## gaseous Ni(CO)3(py), name: tricarbonyl(pyridine)nickel
ωB97M-V//ωB97X-D3(BJ) results
C 2p character of the added electron's orbital in the dissociated anion: 64 %
O 2p character of the added electron's orbital in the dissociated anion: 24 %
excess-electron MO character beyond the occupied free-atom AO shells in the dissociated anion: 11 %
RMS radius of the excess-electron orbital in the fragmented anion: 2.3 Å